Calculated properties

Within transition-state theory on RPBE//r2SCAN+rVV10, the reaction SiH4(g) + Cl* → H* + SiH3Cl(g) (exchange with a surface group; the two bonds swap partners) at a surface Sn atom next to Ge on chlorine-covered germanium (001) 2×1 surface (2.56 nm² supercell) (remark: not checked against measurements) is found to have a base-10 logarithm of the per-site rate (s⁻¹, per free site) of barrier crossing from the gas at 1 Torr and 300 °C of -11.7, a base-10 logarithm of the per-site rate (s⁻¹, per free site) of barrier crossing from the gas at 1 Torr and 400 °C of -9.5 and a base-10 logarithm of the per-site rate (s⁻¹, per free site) of barrier crossing from the gas at 1 Torr and 500 °C of -7.9. Within r²SCAN, an O vacancy holding one H in amorphous In-Ga-Zn oxide (In:Ga:Zn = 1:3:2) (remark: a learned potential made the glass; not checked against measurements) is found to have a SD over sites of the lowest one-hop barrier from H on a metal to a hydroxyl, charge state +1 of 0.20 eV and a σ(E<sub>a</sub>,min) over sites for a single metal-to-metal H hop, q = +1 of 0.80 eV.